compound; space group; functional; result
SrCe2ZnN4; Cmcm, no. 63; r2SCAN meta-GGA; "effective electron mass in the a direction 4.8 m0; electron effective mass me* along the b direction 18 m0; electron mass parallel to the c-axis 31 m0"
Ti2MoMn3; P4/mmm, no. 123; r2SCAN meta-GGA; "intensity reflection coefficient at 450 nm 61 %; intensity reflection coefficient at 550 nm 58 %; intensity reflection coefficient at 633 nm 56 %; intensity reflection coefficient at 650 nm 56 %"
MnRh; Cmmm, no. 65; r2SCAN meta-GGA; "ε″ (interband, 0.5 eV) 67; ε″ (interband, 0.75 eV) 52; ε″ (interband, 1 eV) 43; ε″ (interband, 1.25 eV) 41; ε″ (interband, 1.5 eV) 44; ε″ (interband, 2 eV) 34"
V8MoCr2; C2/m; r2SCAN meta-GGA; "mean Bader basin volume V_Bader of V 12.3 Å3; mean Bader basin volume V_Bader of Mo 18.5 Å3; mean Bader basin volume V_Bader of Cr 14.0 Å3"
CsCdIBr2; P21/m, no. 11; r²SCAN+rVV10; "5p orbital population per Cs atom (occupied states) 6.0; mean energy of the filled cesium 5p states measured from the valence band edge -6.79 eV; 4d orbital population per Cd atom (occupied states) 10; mean energy of the filled cadmium 4d states measured from the valence band edge -7.28 eV; 5p orbital population per I atom (occupied states) 5.6; mean energy of the filled iodine 5p states measured from the valence band edge -0.70 eV"
SrEu2I6; P-31m; r²SCAN+rVV10; electron effective mass 0.64 m0
Ag6InBi; Pmm2; r2SCAN meta-GGA; "unscreened free-electron (Drude) plasma energy 5.67 eV; lowest principal unscreened plasma frequency 5.10 eV; negative of the ratio of the real to the imaginary part of the permittivity at 633 nm 0.80; solar energy absorption of an opaque layer 30 %; luminous transmittance of a 10 nm thick film 24 %; spectral extent of optical hyperbolicity 0.00 eV"
HfRhSi; Pnma; r2SCAN meta-GGA; "ε″ (interband, 0.5 eV) 24; ε″ (interband, 0.75 eV) 17; ε″ (interband, 1 eV) 20; ε″ (interband, 1.25 eV) 26; ε″ (interband, 1.5 eV) 26; ε″ (interband, 2 eV) 23"
NaCuBr4; P21/c, no. 14; r²SCAN+rVV10; "Cu quadrupolar coupling constant CQ (absolute value) 61.2 MHz; highest nuclear quadrupole resonance frequency of copper 30.6 MHz"
BaNdInO4; P21/c; r²SCAN shifted to the HSE06 gap; "zero-frequency electronic refractive index 1.99; clamped-ion dielectric permittivity ε(∞) 3.96; refractive index at 589 nm 2.03; birefringence in the long-wavelength limit 0.023; birefringence value (Δn) at λ = 589 nm 0.025; V-number 34"
Nb4CS5; C2/m, no. 12; r2SCAN meta-GGA; "Nb 4d partial density of states at the Fermi level per eV per Nb atom 0.36; C 2p partial density of states at the Fermi level per eV per C atom 0.029; S 3p partial density of states at the Fermi level per eV per S atom 0.082"
Nb2IrAu; P4/mmm, no. 123; r2SCAN meta-GGA; "Nb 4d partial density of states at the Fermi level per eV per Nb atom 0.90; Ir 5d partial density of states at the Fermi level per eV per Ir atom 0.33; Au 5d partial density of states at the Fermi level per eV per Au atom 0.13"
Y6Rh5Ir; Cmmm, no. 65; r2SCAN meta-GGA; "ε″ (interband, 3 eV) 8.8; ε″ (interband, 5 eV) 9.8"
Li4CuWO6; C2; r²SCAN+U; net spin moment 0.08 μB per atom
Mg2Ir5AlSi2; P4/mbm, no. 127; r2SCAN meta-GGA; "ε″ (interband, 3 eV) 11; ε″ (interband, 5 eV) 6.9"
La5Ni2Ag; I4/mcm, no. 140; r2SCAN meta-GGA; "Drude plasma frequency 2.31 eV; r.m.s. Fermi speed 2.43 ×10⁵ m/s; λ × ρ0 25.2 ×10⁻¹⁶ Ω m²; min. plasma freq. 2.30 eV; maximum plasma frequency 2.32 eV; resistivity × MFP along the best axis 24.6 ×10⁻¹⁶ Ω m²"
CaLaAuGe; F-43m; r2SCAN meta-GGA; "intensity reflection coefficient at 450 nm 60 %; intensity reflection coefficient at 550 nm 58 %; intensity reflection coefficient at 633 nm 48 %; intensity reflection coefficient at 650 nm 47 %"
Pt6Ge5; P21/m, no. 11; r2SCAN meta-GGA; "C44 63.5 GPa; C55 46.8 GPa; C66 66.3 GPa; C15 -17.9 GPa; C25 -4.1 GPa; C35 -21.9 GPa"
Ba2SrRhO6; C2/m; r²SCAN shifted to the HSE06 gap; "refractive index at 589 nm for light polarized at 23° to b 2.95; refractive index at 589 nm for light polarized at 55° to a 3.10; refractive index n for 589 nm light polarised at 16° to the c axis 3.19"
CsCuF6; R-3m, no. 166; r²SCAN shifted to the HSE06 gap; "threshold energy for direct absorption of 1 per micrometer 2.92 eV; computed E_onset − Eg 0.16 eV; threshold energy for direct absorption of 10 per micrometer 3.04 eV; direct absorption coefficient at 589 nm 0.00 per μm; photovoltaic efficiency limit of a 0.5 μm film from direct optical transitions 5.5 %"
V2RhPt5; Pbam; r2SCAN meta-GGA; "3d orbital population per V atom (occupied states) 3.7; mean energy of the filled vanadium 3d states measured from the Fermi level -2.23 eV; 4d orbital population per Rh atom (occupied states) 8.2; mean energy of the filled rhodium 4d states measured from the Fermi level -3.06 eV; 5d orbital population per Pt atom (occupied states) 8.9; mean energy of the filled platinum 5d states measured from the Fermi level -3.98 eV"
Sr3ZnCoO6; C2/c, no. 15; r²SCAN+U shifted to the HSE06 gap; "zero-frequency electronic refractive index 2.12; clamped-ion dielectric permittivity ε(∞) 4.50; refractive index at 589 nm 2.23; birefringence in the long-wavelength limit 0.114; birefringence value (Δn) at λ = 589 nm 0.147; V-number 12"
Li3Ce2PuS6; C2/m; r2SCAN meta-GGA; saturation magnetization 0.31 T
KAuZrS3; P21/m, no. 11; r²SCAN shifted to the HSE06 gap; "zero-frequency electronic refractive index 3.57; clamped-ion dielectric permittivity ε(∞) 12.8; refractive index at 589 nm 2.77; birefringence in the long-wavelength limit 2.184; birefringence value (Δn) at λ = 589 nm 0.240; threshold energy for direct absorption of 1 per micrometer 0.54 eV"
C9H4N2O4Pb; P21/c, no. 14; r²SCAN+rVV10; "valence band DOS mass 9.2 m0; NV (300 K) 7e+20 cm⁻³; energy spacing of the two uppermost valence bands 0.00 eV"
Ti2Pd3Ag; P4/mmm, no. 123; r2SCAN meta-GGA; "mean Bader basin volume V_Bader of Ti 9.9 Å3; mean Bader basin volume V_Bader of Pd 19.4 Å3; mean Bader basin volume V_Bader of Ag 17.0 Å3"
Ni2PtP; Cmcm, no. 63; r2SCAN meta-GGA; "ε″ (interband, 3 eV) 13; ε″ (interband, 5 eV) 7.6"
C10H4I2; P21/c, no. 14; HSE06 hybrid DFT; "computed minimum direct band gap 3.39 eV; computed electronic band gap Eg with SOC included 3.35 eV; computed direct gap Eg,dir with spin-orbit coupling included 3.35 eV"
NpSeF; P-6m2, no. 187; r2SCAN meta-GGA; "electron effective mass in the ab plane 0.55 m0; electron mass parallel to the c-axis 0.24 m0"
Ca5Mg4Rh4; I4/m, no. 87; r2SCAN meta-GGA; "Drude plasma frequency 2.99 eV; r.m.s. Fermi speed 4.41 ×10⁵ m/s; λ × ρ0 25.6 ×10⁻¹⁶ Ω m²; min. plasma freq. 2.88 eV; maximum plasma frequency 3.21 eV; resistivity × MFP along the best axis 21.9 ×10⁻¹⁶ Ω m²"
MgSc2VO6; P1, no. 1; r²SCAN+U; computed band gap 1.33 eV
MnScCl5; C2/c, no. 15; HSE06 hybrid DFT; size of the largest magnetic moment inside any manganese atomic sphere 4.36 Bohr magnetons